Calculations on monoclinic Al₂VO₅ (C2/c, #15) with r²SCAN yield a min. optical phonon freq. (Γ point) of 198 cm-1.
With r²SCAN, we obtain for monoclinic MgV₂F₆ (C2/m, #12) a maximum on-site magnetic moment of 2.25 Bohr magnetons, a saturation magnetisation μ_0M_s of 0.00 T and an E(lowest non-FM order) − E(FM) of -26 meV per magnetic atom.
With r²SCAN, we obtain for tetragonal Ti₃Nb₄MoC₈ (P-4m2, #115) a formation energy per atom of -0.71 eV/atom.
Calculations on rhombohedral Y₃Cu₂Al₇ (R-3m, #166) with r²SCAN yield an incompressibility of 95 GPa.